compound; symmetry; functional; enthalpy of mixing ΔH_mix from the Pmc21 end members Ga2AsSb and Ga2PSb [meV per atom]
Ga4AsPSb2; Pm; PW91; 2.224